First-principles data

Within GGA-PBEsol, SnPtO4 (P2/m) is found to have an electron band mass of 3.43 m0.

YLuZr6Cu4 (I4mm) was studied in r²SCAN, where its calculated E_gap equals 0.00 eV.